First-principles data

When the (11-20) face of hexagonal NiPt in P-6m2, no. 187 (film thickness 5.4 Å) is calculated with DFT (r2SCAN), the density of states within about 0.2 eV of the Fermi level is 0.892 states/eV per atom, the spin polarisation near the Fermi level is -57.01 % and the largest spin moment on one atom is 1.065 μB.